DFT results

Q: What does HISS give for the molecular N2 interstitial defect in amorphous GaZnO (Ga/Zn = 1/5) (EF = EC, N2 gas reference) (remark: a learned potential made the glass; not checked against measurements; without dispersion)?
A: The standard deviation over sites beside voids of the formation energy (charge 0) is 0.38 eV.